DFT results

monoclinic ordered Nb0.4Ta0.6 (#12)
functional: HSE
ΔE_f: -0.01 eV per atom

monoclinic CdIn2GeSb3As (#8)
functional: rev-vdW-DF2
remark: doubtful: it includes the strain energy of another functional's geometry
excess enthalpy over a mechanical mixture of I-42m CdIn2GeAs4 and I-42m CdIn2GeSb4: 8.225 meV/atom

orthorhombic Ta2NbAl9 (#69)
functional: GGA-PBEsol
remark: doubtful
electron-phonon coupling strength λ: 0.107
electron MFP at room temperature: 34.37 nm

rhombohedral ordered Cd0.5Zn0.5S (#160)
functional: Stillinger-Weber (force field)
mean atomic volume: 22.1 Å³ per atom

cubic InNiSb (#216)
functional: GGA-PBEsol
DOS within ~0.2 eV of E_F: 0.365 states/eV per atom
average v_F: 7.487 10⁵ m/s
VRH shear modulus G: 37.45 GPa
E_VRH: 99.43 GPa
C11: 157.5 GPa
C12: 65.47 GPa

trigonal BaBeAsH (#156)
functional: GGA-PBEsol
static dielectric constant ε_0: 14.7

tetragonal CaMgCu (#107)
functional: HSE
ΔE_f: -0.04 eV per atom

orthorhombic ReFeB2 (#38), on the lattice of MnFeB2
functional: SevenNet-l3i5 (machine-learned potential)
remark: without LO-TO splitting
maximum zone-center phonon frequency (no LO-TO splitting): 800 cm^-1

triclinic phosphorus trichloride (#2)
functional: LDA
VRH shear modulus G: 5.03 GPa
E_VRH: 13.20 GPa
Poisson's ratio ν_H in the Hill approximation: 0.312

zinc-blende beryllium telluride, +1.5% biaxial strain in the (111) plane, other dimensions held
functional: GFN1-xTB (tight binding)
strain energy E_s: 6.607 meV/atom
average in-plane stress (tensile positive): 3.187 GPa

triclinic RbCdYBr5Cl (#1), +2% uniaxial strain along [001]
functional: GGA-PBEsol
static dielectric constant ε_0: 7.4

orthorhombic Zr6Ta3Ir2Rh (#65), +2.25% biaxial strain in the (100) plane, other dimensions held
functional: r²SCAN
remark: without LO-TO splitting
maximum zone-center phonon frequency (no LO-TO splitting): 202 cm^-1

tetragonal GaBP2 (#115)
functional: evGW0@r²SCAN
calculated bandgap energy: 1.43 eV

CuO (F-43m)
functional: MS2
DOS within ~0.2 eV of E_F: 1.149 states/eV per atom
average v_F: 2.888 10⁵ m/s

rhombohedral Ga5Al2P4As3 (#160)
functional: GGA-PBEsol
lowest zone-center optical phonon frequency (negative if imaginary): 39.03 cm^-1

tetragonal AgMn2GaTe4 (#121), on the lattice of AgMn2InTe4
functional: GGA-PBEsol
remark: without LO-TO splitting
maximum zone-center phonon frequency (no LO-TO splitting): 186 cm^-1